## Ca$_{11}$Pd$_4$In$_9$ [Cmmm, #65]
r2SCAN results
states at the Fermi level: 0.57 per eV per atom

## Sc3Pd12Al [P4/mmm]
r2SCAN results
resistivity times mean free path along worst axis: 19.3 ×10⁻¹⁶ Ω m²

## LiZnPO4 [Pna21]
r²SCAN + SOC results
valence spin splitting: 3 meV
conduction spin splitting: 0.00 meV

## Na$_2$LiRhCl$_6$ [R3, #146]
HSE06 results
calculated least direct gap: 3.70 eV
calculated band gap with spin-orbit coupling: 3.66 eV

## ZrTa$_3$C$_4$ [I4/mmm, #139]
r2SCAN results
bulk modulus: 312 GPa

## CsCl-type TaMo
r2SCAN results
reflectance (450 nm): 49 %
reflectance (550 nm): 50 %
reflectance (633 nm): 54 %
reflectance (650 nm): 55 %

## C$_6$H$_{13}$N$_3$O$_2$S [P$\bar{1}$, #2]
r²SCAN+rVV10 shifted to the HSE06 gap results
refractive index at 589 nm (at 20° from b): 1.55
refractive index at 589 nm (at 30° from a): 1.71
refractive index at 589 nm (nearly perpendicular to the ab plane): 1.78

## CuAg$_9$ [Cmmm, #65]
r2SCAN results
electrons per atom (filled shells, Cu 3d): 9.9
band centre from the Fermi level (filled shells, Cu 3d): -2.38 eV
electrons per atom (filled shells, Ag 4d): 9.9
band centre from the Fermi level (filled shells, Ag 4d): -4.82 eV

## Hf$_5$FeRh$_4$ [P4/mmm, #123]
r2SCAN results
elastic constant (C11): 214 GPa
elastic constant (C12): 174 GPa
elastic constant (C13): 137 GPa
elastic constant (C33): 265 GPa
elastic constant (C44): 56.0 GPa
elastic constant (C66): 60.6 GPa

## Rb$_2$NaCo(CN)$_6$ [P2$_1$/c, #14]
r2SCAN results
quadrupole coupling size (Na): 0.445 MHz
highest NQR line (Na): 0.246 MHz
field gradient Vzz (Co): -0.36 ×10²¹ V/m²
field gradient's asymmetry (Co): 0.25
quadrupole coupling size (Co): 3.67 MHz
highest NQR line (Co): 0.781 MHz

## Mg$_2$CuGe [P2$_1$/m, #11]
r2SCAN results
mean interband ε2 from 800 to 2500 nm: 32

## AlAsS$_4$ [I222, #23]
r²SCAN+rVV10 results
energy above hull: 101 meV/atom
cohesive energy: 3.68 eV/atom
density: 2.49 g/cm³